orthorhombic AlCuTiZn (Pmmm, no. 47) by MS-B86bl (remark: doubtful: it includes the strain energy of another functional's geometry) -> formation energy -0.3 eV/atom
monoclinic LaS4Tl2Y (P2/m, no. 10) by DFT-PBEsol -> formation energy -1.5 eV/atom
SrCaLa2Pd4As4 (C2/m) by DFT-PBEsol -> formation energy -1.1 eV/atom
rhombohedral Bi2CaO6Sn (R3, no. 146) by MACE-MPA-0 (machine-learned potential) -> formation energy -1.9 eV/atom